We ran HSE06 on the (100) face of barium palladium oxide BaPdO₃ in C2/m (9.7 Å slab) and found that its ⟨dNN⟩ is 2.128 Å, its film thickness (nucleus to nucleus) is 7.949 Å and its closest atom–atom distance is 1.979 Å.
We ran r2SCAN on the (112̄0) face of nickel nitride Ni₃N in P6₃22 (4.5 Å slab) and found that its ⟨dNN⟩ is 1.812 Å, its film thickness (nucleus to nucleus) is 3.401 Å and its closest atom–atom distance is 1.770 Å.
When a film, in (100) orientation, of Ti-Zn-Al compound Ti₂ZnAl₃ (approximately 8 Å thick, indexed in the ordered unit cell, with Ga on the outermost Al sites) is calculated with PBEsol, the ⟨dNN⟩ is 2.689 Å, the geometric thickness (center to center of the outermost atoms) is 5.792 Å and the minimum distance d_min from a substitution site to any atom in the rest of the slab is 2.654 Å.
When the (101̄1) face of iron oxide Fe₂O₃ in R3̄c (5.8 Å slab) is calculated with PBEsol, the ⟨dNN⟩ is 1.811 Å, the film thickness (nucleus to nucleus) is 5.407 Å and the closest atom–atom distance is 1.763 Å.
When the (110) surface of Ti2CrZn in P4/mmm (4.3 Å film) is calculated with r2SCAN, the ⟨dNN⟩ is 2.442 Å, the film thickness (nucleus to nucleus) is 2.123 Å and the closest atom–atom distance is 2.368 Å.
When a sheet of MgBi2Te4 in R-3m (2 layers) is calculated with HSE06+D3, the ⟨dNN⟩ is 3.000 Å, the geometric thickness (center to center of the outermost atoms) is 24.70 Å and the average interlayer spacing is 13.89 Å.
We ran r2SCAN on the (001) face of copper germanide Cu₂Ge in P4/nmm (11.9 Å slab) and found that its ⟨dNN⟩ is 2.501 Å, its film thickness (nucleus to nucleus) is 9.607 Å and its closest atom–atom distance is 2.417 Å.
We ran r2SCAN on the (010) surface of CaIrIn2 in Cmcm (10.4 Å film) and found that its ⟨dNN⟩ is 2.818 Å, its film thickness (nucleus to nucleus) is 8.803 Å and its closest atom–atom distance is 2.720 Å.
We ran PBEsol on the (100) face of Fe-Pd-Ni compound Fe₂Pd₃Ni in C2/m (3.9 Å slab) and found that its ⟨dNN⟩ is 2.450 Å, its film thickness (nucleus to nucleus) is 2.746 Å and its closest atom–atom distance is 2.413 Å.
When the (112̄0) face of cesium calcium indium bromide CsCaInBr₆ in P312 (3.6 Å slab) is calculated with HSE06, the ⟨dNN⟩ is 2.682 Å, the film thickness (nucleus to nucleus) is 3.586 Å and the closest atom–atom distance is 2.489 Å.
We ran r2SCAN on the (110) face of Nb-W-Mo compound NbW₂Mo in F4̄3m (11.2 Å slab) and found that its ⟨dNN⟩ is 2.705 Å, its film thickness (nucleus to nucleus) is 9.074 Å and its closest atom–atom distance is 2.650 Å.
We ran PBEsol on a film, in (001) orientation, of La-Zn-In compound LaZn₂In (approximately 8 Å thick, indexed in the ordered unit cell, with Sn on the outermost In sites) and found that its ⟨dNN⟩ is 2.791 Å, its geometric thickness (center to center of the outermost atoms) is 5.244 Å and its minimum distance d_min from a substitution site to any atom in the rest of the slab is 2.884 Å.
We ran HSE06 on the (001) surface of Cs2HgF4 in I4/mmm (7.1 Å film) and found that its ⟨dNN⟩ is 2.519 Å, its film thickness (nucleus to nucleus) is 4.439 Å and its closest atom–atom distance is 2.220 Å.
When the (101) face of Mg-Sc-Al compound MgSc₄Al₅ in P4/mmm (12.5 Å slab) is calculated with r2SCAN, the ⟨dNN⟩ is 2.889 Å, the film thickness (nucleus to nucleus) is 12.20 Å and the closest atom–atom distance is 2.789 Å.
We ran HSE06 on the (001) face of strontium niobium nitride Sr₂NbN₃ in C2/c (6.2 Å slab) and found that its ⟨dNN⟩ is 2.093 Å, its film thickness (nucleus to nucleus) is 4.927 Å and its closest atom–atom distance is 1.839 Å.
When the (110) face of ordered Mg₀.₅Hg₀.₅S in Pmc2₁ (10.6 Å slab) is calculated with HSE06, the ⟨dNN⟩ is 2.419 Å, the film thickness (nucleus to nucleus) is 8.696 Å and the closest atom–atom distance is 2.342 Å.
When a nanosheet of cadmium chloride CdCl₂ in R3̄m (2-layer-thick film) is calculated with r²SCAN+D3(BJ), the ⟨dNN⟩ is 2.643 Å, the geometric thickness (center to center of the outermost atoms) is 8.781 Å and the average interlayer spacing is 5.883 Å.
When the (101̄0) face of barium magnesium fluoride Ba₂MgF₆ in P3̄m1 (19.9 Å slab) is calculated with HSE06, the ⟨dNN⟩ is 2.156 Å, the film thickness (nucleus to nucleus) is 18.44 Å and the closest atom–atom distance is 1.934 Å.
We ran HSE06 on the (112̄0) face of lead tin telluride PbSnTe₂ in R3m (6.6 Å slab) and found that its ⟨dNN⟩ is 2.955 Å, its film thickness (nucleus to nucleus) is 4.482 Å and its closest atom–atom distance is 2.901 Å.
We ran r2SCAN on the (110) face of Ta-Nb-V-W compound TaNbVW in F4̄3m (9.0 Å slab) and found that its ⟨dNN⟩ is 2.674 Å, its film thickness (nucleus to nucleus) is 6.674 Å and its closest atom–atom distance is 2.652 Å.
When the (100) face of iron silicide Fe₈Si in I4/mmm (10.9 Å slab) is calculated with PBEsol (remark: doubtful), the ⟨dNN⟩ is 2.373 Å, the film thickness (nucleus to nucleus) is 9.788 Å and the closest atom–atom distance is 2.308 Å.
We ran r2SCAN on the (112̄0) face of magnesium beryllium selenide MgBeSe₂ in P3m1 (7.8 Å slab) and found that its ⟨dNN⟩ is 2.274 Å, its film thickness (nucleus to nucleus) is 6.556 Å and its closest atom–atom distance is 2.151 Å.
When the (101̄0) face of Ti-Pd-In compound TiPdIn in P6̄2m (11.0 Å slab) is calculated with PBEsol, the ⟨dNN⟩ is 2.716 Å, the film thickness (nucleus to nucleus) is 9.739 Å and the closest atom–atom distance is 2.663 Å.
When the (100) face of FrGaSSe in P1̄ (16.6 Å slab) is calculated with HSE06, the ⟨dNN⟩ is 2.659 Å, the film thickness (nucleus to nucleus) is 15.86 Å and the closest atom–atom distance is 2.223 Å.
We ran r2SCAN on the (100) surface of HfPd2Cu in Pmmn (9.1 Å film) and found that its ⟨dNN⟩ is 2.688 Å, its film thickness (nucleus to nucleus) is 6.849 Å and its closest atom–atom distance is 2.660 Å.
We ran PBEsol on the (11-20) surface of GeS in R3m (5.6 Å film) and found that its ⟨dNN⟩ is 2.335 Å, its film thickness (nucleus to nucleus) is 3.552 Å and its closest atom–atom distance is 2.209 Å.
When the (010) face of thallium telluride Tl₂Te₃ in C2/c (6.5 Å slab) is calculated with r2SCAN, the ⟨dNN⟩ is 3.021 Å, the film thickness (nucleus to nucleus) is 4.302 Å and the closest atom–atom distance is 2.803 Å.
When the (311) surface of alpha′-Ag3In in Pm-3m (6.2 Å film) is calculated with r2SCAN, the ⟨dNN⟩ is 2.850 Å, the film thickness (nucleus to nucleus) is 5.060 Å and the closest atom–atom distance is 2.831 Å.
When the (010) surface of Cu2HgIn2S5 in Cm (5.9 Å film) is calculated with r2SCAN, the ⟨dNN⟩ is 2.315 Å, the film thickness (nucleus to nucleus) is 4.596 Å and the closest atom–atom distance is 2.213 Å.
When the (001) face of Co-Cu compound CoCu₈ in I4/mmm (3.6 Å slab) is calculated with r2SCAN, the ⟨dNN⟩ is 2.468 Å, the film thickness (nucleus to nucleus) is 1.723 Å and the closest atom–atom distance is 2.464 Å.
We ran HSE06 on the (010) surface of Pb5SSe2Te2 in I4mm (9.3 Å film) and found that its ⟨dNN⟩ is 2.894 Å, its film thickness (nucleus to nucleus) is 6.419 Å and its closest atom–atom distance is 2.682 Å.
We ran PBEsol on the (110) surface of WMn2Al in Fm-3m (4.1 Å film) and found that its ⟨dNN⟩ is 2.444 Å, its film thickness (nucleus to nucleus) is 2.646 Å and its closest atom–atom distance is 2.402 Å.